{"compound": "TiSn2S3Se3", "space_group": "R3", "system": "-2% [11-20] uniaxial strain", "method": "HSE06+D3", "computed band gap [eV]": 0.59}
{"compound": "Sn3Sc2Se6", "space_group": "P-31m", "method": "DFT-HSE06", "computed band gap [eV]": 0.47}
{"compound": "Rb2ZrI3Br3", "space_group": "R-3m", "method": "DFT-HSE06", "computed band gap [eV]": 2.97}
{"compound": "Y2GeBr2", "space_group": "P-3m1", "method": "HSE06+D3(BJ)", "computed band gap [eV]": 0.49}
{"compound": "Pd5Ag2Te", "space_group": "I4mm", "system": "+2.4% [001] uniaxial strain", "method": "HISS", "computed band gap [eV]": 0.00}
{"compound": "Co3Ni", "space_group": "P-6m2", "system": "+1% (0001) biaxial strain", "method": "DFT (LDA)", "computed band gap [eV]": 0.00}
{"compound": "ordered Sc0.6Al0.4N", "space_group": "I-4m2", "method": "vdW-DF3-opt2", "computed band gap [eV]": 1.99}
{"compound": "K3NiO2", "space_group": "P42/mnm", "system": "-2% biaxial strain in the (110) plane", "method": "DFT-PBEsol", "computed band gap [eV]": 0.00}